r2SCAN + spin-orbit coupling run on Dy2O3 (space group P-3m1), holes finished: Seebeck coefficient at 900 K and a carrier concentration of 1e+18 cm⁻³ = 803 μV/K, Seebeck coefficient at 900 K and a carrier concentration of 1e+19 cm⁻³ = 606 μV/K, Seebeck coefficient at 900 K and a carrier concentration of 1e+20 cm⁻³ = 411 μV/K, Seebeck coefficient at 900 K and a carrier concentration of 1e+21 cm⁻³ = 238 μV/K
r2SCAN + spin-orbit coupling run on Ba₃W₂O₉ (space group R-3m), p-type conduction finished: Seebeck coefficient at 900 K and a carrier concentration of 1e+18 cm⁻³ = 870 μV/K, Seebeck coefficient at 900 K and a carrier concentration of 1e+19 cm⁻³ = 671 μV/K, Seebeck coefficient at 900 K and a carrier concentration of 1e+20 cm⁻³ = 473 μV/K, Seebeck coefficient at 900 K and a carrier concentration of 1e+21 cm⁻³ = 274 μV/K
r2SCAN + spin-orbit coupling run on Li2SiO3 (space group Cmc21), holes finished: Seebeck coefficient at 900 K and a carrier concentration of 1e+18 cm⁻³ = 836 μV/K, Seebeck coefficient at 900 K and a carrier concentration of 1e+19 cm⁻³ = 638 μV/K, Seebeck coefficient at 900 K and a carrier concentration of 1e+20 cm⁻³ = 440 μV/K, Seebeck coefficient at 900 K and a carrier concentration of 1e+21 cm⁻³ = 244 μV/K
r2SCAN + spin-orbit coupling run on Ti₂FeNiSb₂ (space group R3m), electron transport (remark: The undoped crystal's own electrons and holes change the coefficient by 10 μV/K or more up to 10¹⁹ per cm³ at 900 K, and the second set's often at heavier doping and lower temperature too. Those values hang on the gap, and on giving electrons and holes the same relaxation time. HSE06 gives these bands a gap of 1.50 eV) finished: Seebeck coefficient at 900 K and a carrier concentration of 1e+18 cm⁻³ = -16 μV/K, Seebeck coefficient at 900 K and a carrier concentration of 1e+19 cm⁻³ = -588 μV/K, Seebeck coefficient at 900 K and a carrier concentration of 1e+20 cm⁻³ = -466 μV/K, Seebeck coefficient at 900 K and a carrier concentration of 1e+21 cm⁻³ = -269 μV/K
r2SCAN + spin-orbit coupling run on ThReB₄ (space group Cmmm), electron transport (remark: The undoped crystal's own electrons and holes change the coefficient by 10 μV/K or more up to 10²¹ per cm³ at 300 K, up to 10²¹ at 600 K and up to 10²¹ at 900 K, and the second set's often at heavier doping and lower temperature too. Those values hang on the overlap, and on giving electrons and holes the same relaxation time. r2SCAN can close a real gap. HSE06 gives these bands no gap) finished: Seebeck coefficient at 900 K and a carrier concentration of 1e+18 cm⁻³ = -13 μV/K, Seebeck coefficient at 900 K and a carrier concentration of 1e+19 cm⁻³ = -13 μV/K, Seebeck coefficient at 900 K and a carrier concentration of 1e+20 cm⁻³ = -13 μV/K, Seebeck coefficient at 900 K and a carrier concentration of 1e+21 cm⁻³ = -11 μV/K
r2SCAN + spin-orbit coupling run on La₂AuP₂O (space group C2/m), p-type conduction (remark: The undoped crystal's own electrons and holes change the coefficient by 10 μV/K or more up to 10¹⁹ per cm³ at 300 K, up to 10²⁰ at 600 K and up to 10²⁰ at 900 K, and the second set's often at heavier doping and lower temperature too. Those values, of which some even have their sign reversed, hang on the gap, and on giving electrons and holes the same relaxation time. r2SCAN usually makes a gap too narrow. HSE06 gives these bands a gap of 0.18 eV) finished: Seebeck coefficient at 900 K and a carrier concentration of 1e+18 cm⁻³ = -16 μV/K, Seebeck coefficient at 900 K and a carrier concentration of 1e+19 cm⁻³ = -9 μV/K, Seebeck coefficient at 900 K and a carrier concentration of 1e+20 cm⁻³ = 47 μV/K, Seebeck coefficient at 900 K and a carrier concentration of 1e+21 cm⁻³ = 45 μV/K
r2SCAN + spin-orbit coupling run on full-Heusler Ru₂TiSi, p-type conduction (remark: The undoped crystal's own electrons and holes change the coefficient by 10 μV/K or more up to 10¹⁹ per cm³ at 300 K, up to 10¹⁹ at 600 K and up to 10²⁰ at 900 K, and the second set's often at heavier doping and lower temperature too. Those values hang on the gap, and on giving electrons and holes the same relaxation time. HSE06 gives these bands a gap of 0.71 eV) finished: Seebeck coefficient at 900 K and a carrier concentration of 1e+18 cm⁻³ = 42 μV/K, Seebeck coefficient at 900 K and a carrier concentration of 1e+19 cm⁻³ = 62 μV/K, Seebeck coefficient at 900 K and a carrier concentration of 1e+20 cm⁻³ = 138 μV/K
HSE06 + spin-orbit coupling run on La3Ga5SnO14 (space group P321), holes finished: Seebeck coefficient at 900 K and a carrier concentration of 1e+18 cm⁻³ = 843 μV/K, Seebeck coefficient at 900 K and a carrier concentration of 1e+19 cm⁻³ = 645 μV/K, Seebeck coefficient at 900 K and a carrier concentration of 1e+20 cm⁻³ = 447 μV/K, Seebeck coefficient at 900 K and a carrier concentration of 1e+21 cm⁻³ = 249 μV/K
HSE06 + spin-orbit coupling run on Y₃ScO₆ (space group Cmc2₁), electron transport finished: Seebeck coefficient at 900 K and a carrier concentration of 1e+18 cm⁻³ = -766 μV/K, Seebeck coefficient at 900 K and a carrier concentration of 1e+19 cm⁻³ = -568 μV/K, Seebeck coefficient at 900 K and a carrier concentration of 1e+20 cm⁻³ = -369 μV/K, Seebeck coefficient at 900 K and a carrier concentration of 1e+21 cm⁻³ = -170 μV/K
HSE06 + spin-orbit coupling run on NaGe2N3 (space group Cmc21), holes finished: Seebeck coefficient at 900 K and a carrier concentration of 1e+18 cm⁻³ = 850 μV/K, Seebeck coefficient at 900 K and a carrier concentration of 1e+19 cm⁻³ = 652 μV/K, Seebeck coefficient at 900 K and a carrier concentration of 1e+20 cm⁻³ = 453 μV/K, Seebeck coefficient at 900 K and a carrier concentration of 1e+21 cm⁻³ = 256 μV/K
HSE06 + spin-orbit coupling run on As₂SeS₂ (space group R-3m), electron transport finished: Seebeck coefficient at 900 K and a carrier concentration of 1e+18 cm⁻³ = -620 μV/K, Seebeck coefficient at 900 K and a carrier concentration of 1e+19 cm⁻³ = -446 μV/K, Seebeck coefficient at 900 K and a carrier concentration of 1e+20 cm⁻³ = -266 μV/K, Seebeck coefficient at 900 K and a carrier concentration of 1e+21 cm⁻³ = -152 μV/K
r2SCAN + spin-orbit coupling run on SrSiN₂ (space group P2₁/c), electron transport finished: Seebeck coefficient at 900 K and a carrier concentration of 1e+18 cm⁻³ = -648 μV/K, Seebeck coefficient at 900 K and a carrier concentration of 1e+19 cm⁻³ = -452 μV/K, Seebeck coefficient at 900 K and a carrier concentration of 1e+20 cm⁻³ = -272 μV/K, Seebeck coefficient at 900 K and a carrier concentration of 1e+21 cm⁻³ = -136 μV/K
r2SCAN + spin-orbit coupling run on La₃AuO₆ (space group P2/m), p-type conduction finished: Seebeck coefficient at 900 K and a carrier concentration of 1e+18 cm⁻³ = 775 μV/K, Seebeck coefficient at 900 K and a carrier concentration of 1e+19 cm⁻³ = 576 μV/K, Seebeck coefficient at 900 K and a carrier concentration of 1e+20 cm⁻³ = 378 μV/K, Seebeck coefficient at 900 K and a carrier concentration of 1e+21 cm⁻³ = 181 μV/K
HSE06 + spin-orbit coupling run on RbLuS₂ (space group R-3m), p-type conduction finished: Seebeck coefficient at 900 K and a carrier concentration of 1e+18 cm⁻³ = 679 μV/K, Seebeck coefficient at 900 K and a carrier concentration of 1e+19 cm⁻³ = 482 μV/K, Seebeck coefficient at 900 K and a carrier concentration of 1e+20 cm⁻³ = 290 μV/K, Seebeck coefficient at 900 K and a carrier concentration of 1e+21 cm⁻³ = 130 μV/K
HSE06 + spin-orbit coupling run on h-MgO (space group P63/mmc), electrons finished: Seebeck coefficient at 900 K and a carrier concentration of 1e+18 cm⁻³ = -511 μV/K, Seebeck coefficient at 900 K and a carrier concentration of 1e+19 cm⁻³ = -315 μV/K, Seebeck coefficient at 900 K and a carrier concentration of 1e+20 cm⁻³ = -138 μV/K
r2SCAN + spin-orbit coupling run on Ge₄SeS₃ (space group Pm), electron transport (remark: The undoped crystal's own electrons and holes change the coefficient by 10 μV/K or more up to 10¹⁸ per cm³ at 900 K, and the second set's often at heavier doping and lower temperature too. Those values hang on the gap, and on giving electrons and holes the same relaxation time. r2SCAN usually makes a gap too narrow. HSE06 gives these bands a gap of 1.05 eV) finished: Seebeck coefficient at 900 K and a carrier concentration of 1e+18 cm⁻³ = -281 μV/K, Seebeck coefficient at 900 K and a carrier concentration of 1e+19 cm⁻³ = -408 μV/K, Seebeck coefficient at 900 K and a carrier concentration of 1e+20 cm⁻³ = -231 μV/K, Seebeck coefficient at 900 K and a carrier concentration of 1e+21 cm⁻³ = -110 μV/K
HSE06 + spin-orbit coupling run on BiGaS₃ (space group Ama2), electron transport finished: Seebeck coefficient at 900 K and a carrier concentration of 1e+18 cm⁻³ = -602 μV/K, Seebeck coefficient at 900 K and a carrier concentration of 1e+19 cm⁻³ = -406 μV/K, Seebeck coefficient at 900 K and a carrier concentration of 1e+20 cm⁻³ = -227 μV/K, Seebeck coefficient at 900 K and a carrier concentration of 1e+21 cm⁻³ = -100 μV/K
r2SCAN + spin-orbit coupling run on Sn(PF6)F (space group P1), electrons finished: Seebeck coefficient at 900 K and a carrier concentration of 1e+18 cm⁻³ = -724 μV/K, Seebeck coefficient at 900 K and a carrier concentration of 1e+19 cm⁻³ = -526 μV/K, Seebeck coefficient at 900 K and a carrier concentration of 1e+20 cm⁻³ = -329 μV/K, Seebeck coefficient at 900 K and a carrier concentration of 1e+21 cm⁻³ = -147 μV/K
r2SCAN + spin-orbit coupling run on AgBi₂S₃Cl (space group P2₁/m), p-type conduction (remark: The undoped crystal's own electrons and holes change the coefficient by 10 μV/K or more up to 10¹⁸ per cm³ at 600 K and up to 10¹⁹ at 900 K, and the second set's often at heavier doping and lower temperature too. Those values hang on the gap, and on giving electrons and holes the same relaxation time. r2SCAN usually makes a gap too narrow. HSE06 gives these bands a gap of 1.16 eV) finished: Seebeck coefficient at 900 K and a carrier concentration of 1e+18 cm⁻³ = 235 μV/K, Seebeck coefficient at 900 K and a carrier concentration of 1e+19 cm⁻³ = 518 μV/K, Seebeck coefficient at 900 K and a carrier concentration of 1e+20 cm⁻³ = 357 μV/K, Seebeck coefficient at 900 K and a carrier concentration of 1e+21 cm⁻³ = 160 μV/K
HSE06 + spin-orbit coupling run on Ba2AuAs (space group Fm-3m), holes finished: Seebeck coefficient at 900 K and a carrier concentration of 1e+18 cm⁻³ = 222 μV/K, Seebeck coefficient at 900 K and a carrier concentration of 1e+19 cm⁻³ = 501 μV/K, Seebeck coefficient at 900 K and a carrier concentration of 1e+20 cm⁻³ = 320 μV/K, Seebeck coefficient at 900 K and a carrier concentration of 1e+21 cm⁻³ = 144 μV/K
r2SCAN + spin-orbit coupling run on InTaO4 (space group Cmmm), electrons finished: Seebeck coefficient at 900 K and a carrier concentration of 1e+18 cm⁻³ = -644 μV/K, Seebeck coefficient at 900 K and a carrier concentration of 1e+19 cm⁻³ = -447 μV/K, Seebeck coefficient at 900 K and a carrier concentration of 1e+20 cm⁻³ = -258 μV/K, Seebeck coefficient at 900 K and a carrier concentration of 1e+21 cm⁻³ = -120 μV/K
HSE06 + spin-orbit coupling run on AgInGeSe₄ (space group I-4), p-type conduction finished: Seebeck coefficient at 900 K and a carrier concentration of 1e+18 cm⁻³ = 759 μV/K, Seebeck coefficient at 900 K and a carrier concentration of 1e+19 cm⁻³ = 561 μV/K, Seebeck coefficient at 900 K and a carrier concentration of 1e+20 cm⁻³ = 367 μV/K, Seebeck coefficient at 900 K and a carrier concentration of 1e+21 cm⁻³ = 188 μV/K
HSE06 + spin-orbit coupling run on Y2Ti2O5Se2 (space group I4/mmm), electrons finished: Seebeck coefficient at 900 K and a carrier concentration of 1e+18 cm⁻³ = -634 μV/K, Seebeck coefficient at 900 K and a carrier concentration of 1e+19 cm⁻³ = -464 μV/K, Seebeck coefficient at 900 K and a carrier concentration of 1e+20 cm⁻³ = -266 μV/K, Seebeck coefficient at 900 K and a carrier concentration of 1e+21 cm⁻³ = -84 μV/K
DFT-HSE06 run on LiDyGe (space group P-62m), electron transport finished: Seebeck coefficient at 900 K and a carrier concentration of 1e+18 cm⁻³ = -28 μV/K, Seebeck coefficient at 900 K and a carrier concentration of 1e+19 cm⁻³ = -31 μV/K, Seebeck coefficient at 900 K and a carrier concentration of 1e+20 cm⁻³ = -54 μV/K, Seebeck coefficient at 900 K and a carrier concentration of 1e+21 cm⁻³ = -36 μV/K
HSE06 + spin-orbit coupling run on Li2MgSiO4 (space group P21/c), electrons finished: Seebeck coefficient at 900 K and a carrier concentration of 1e+18 cm⁻³ = -550 μV/K, Seebeck coefficient at 900 K and a carrier concentration of 1e+19 cm⁻³ = -354 μV/K, Seebeck coefficient at 900 K and a carrier concentration of 1e+20 cm⁻³ = -170 μV/K
HSE06 + spin-orbit coupling run on CsYZnSe3 (space group Cmcm), electrons finished: Seebeck coefficient at 900 K and a carrier concentration of 1e+18 cm⁻³ = -635 μV/K, Seebeck coefficient at 900 K and a carrier concentration of 1e+19 cm⁻³ = -437 μV/K, Seebeck coefficient at 900 K and a carrier concentration of 1e+20 cm⁻³ = -244 μV/K, Seebeck coefficient at 900 K and a carrier concentration of 1e+21 cm⁻³ = -90 μV/K
r2SCAN + spin-orbit coupling run on M'-LuTaO4 (space group P2/c), holes finished: Seebeck coefficient at 900 K and a carrier concentration of 1e+18 cm⁻³ = 863 μV/K, Seebeck coefficient at 900 K and a carrier concentration of 1e+19 cm⁻³ = 665 μV/K, Seebeck coefficient at 900 K and a carrier concentration of 1e+20 cm⁻³ = 467 μV/K, Seebeck coefficient at 900 K and a carrier concentration of 1e+21 cm⁻³ = 275 μV/K
r2SCAN + spin-orbit coupling run on LaPt₂B (space group P6₂22), electron transport (remark: The undoped crystal's own electrons and holes change the coefficient by 10 μV/K or more up to 10²¹ per cm³ at 300 K, up to 10²¹ at 600 K and up to 10²¹ at 900 K, and the second set's often at heavier doping and lower temperature too. Those values hang on the overlap, and on giving electrons and holes the same relaxation time. r2SCAN can close a real gap. HSE06 gives these bands no gap) finished: Seebeck coefficient at 900 K and a carrier concentration of 1e+18 cm⁻³ = -3 μV/K, Seebeck coefficient at 900 K and a carrier concentration of 1e+19 cm⁻³ = -3 μV/K, Seebeck coefficient at 900 K and a carrier concentration of 1e+20 cm⁻³ = -4 μV/K, Seebeck coefficient at 900 K and a carrier concentration of 1e+21 cm⁻³ = -7 μV/K
HSE06 + spin-orbit coupling run on SrHf(BO3)2 (space group R-3), electrons finished: Seebeck coefficient at 900 K and a carrier concentration of 1e+18 cm⁻³ = -772 μV/K, Seebeck coefficient at 900 K and a carrier concentration of 1e+19 cm⁻³ = -574 μV/K, Seebeck coefficient at 900 K and a carrier concentration of 1e+20 cm⁻³ = -377 μV/K, Seebeck coefficient at 900 K and a carrier concentration of 1e+21 cm⁻³ = -185 μV/K
r2SCAN + spin-orbit coupling run on Sr3Sn2O7 (space group I4/mmm), electrons finished: Seebeck coefficient at 900 K and a carrier concentration of 1e+18 cm⁻³ = -506 μV/K, Seebeck coefficient at 900 K and a carrier concentration of 1e+19 cm⁻³ = -310 μV/K, Seebeck coefficient at 900 K and a carrier concentration of 1e+20 cm⁻³ = -135 μV/K
HSE06 + spin-orbit coupling run on ScInF₆ (space group R-3), electron transport finished: Seebeck coefficient at 900 K and a carrier concentration of 1e+18 cm⁻³ = -595 μV/K, Seebeck coefficient at 900 K and a carrier concentration of 1e+19 cm⁻³ = -397 μV/K, Seebeck coefficient at 900 K and a carrier concentration of 1e+20 cm⁻³ = -210 μV/K, Seebeck coefficient at 900 K and a carrier concentration of 1e+21 cm⁻³ = -99 μV/K
HSE06 + spin-orbit coupling run on BaPt4As6 (space group C2/c), electrons finished: Seebeck coefficient at 900 K and a carrier concentration of 1e+18 cm⁻³ = -228 μV/K, Seebeck coefficient at 900 K and a carrier concentration of 1e+19 cm⁻³ = -345 μV/K, Seebeck coefficient at 900 K and a carrier concentration of 1e+20 cm⁻³ = -176 μV/K, Seebeck coefficient at 900 K and a carrier concentration of 1e+21 cm⁻³ = -63 μV/K